Computed values

| formula | case | method | remark | result |
|---|---|---|---|---|
| CHCHCCH* → C2H2* + CHC* on Hf/N-terminated HfN(100) | - | RPBE//rev-vdW-DF2 | not checked against measurements | reaction energy at infinite separation of the adsorbed species 0.55 eV |
| reaction Mo(CH3C(O)CC(CH3)O)(acac)* → Mo(acac)* + CH3C(O)CC(CH3)O* on Mo(110) precovered with 11.4 O per nm² | 1.75 nm² cell, acac: acetylacetonate | RPBE//rev-vdW-DF2 | the layer rearranges into a higher form than its reference, and a lower one may exist; an adsorbed state may be short-lived; the layer has a lower arrangement that the search missed; the barrier may be too low, as DFT didn't follow the whole path | intrinsic activation energy of the surface step, from the adsorbed reactant 1.22 eV |
| cyclo[C(CH2)CCCHCH]* → cyclo[C(CH)CCCHCH]* + H* step on D0₂₃-ZrAl3(110) (Al termination) | - | harmonic transition-state theory on rev-vdW-DF2 | this method missed its lab check on barriers | log10(k1/s⁻¹), forward step, T = 200 °C 0.5; log10(k1/s⁻¹), forward step, T = 300 °C 2.7; log10(k1/s⁻¹), forward step, T = 400 °C 4.3; log10 of the reverse rate coefficient in s⁻¹ per surface site at 300 °C, for unit coverages of the reacting species 3.2 |
| a-InGaZnO4 at a low density of 4.75 g/cm³ | O atom (neighbours Ga at 1.81 Å (which has 4 O), Zn at 1.89 Å (4 O), Zn at 1.93 Å (4 O)), defect-free, quenched sample 8, 1 eV broadening, energy scale calibrated to ZnO's measured peak | r2SCAN with a full core hole | not checked against measurements; a learned potential made the glass | O K-edge XAS peak cross-section (1st of 4 peaks) 0.89 Mb; O K-edge absorption cross section at the 2nd of 4 peaks 1.02 Mb; maximum cross-section of the 3rd of 4 peaks in the O K-edge absorption spectrum 0.47 Mb; absolute height of the 4th of 4 oxygen K-edge XAS peaks 0.36 Mb |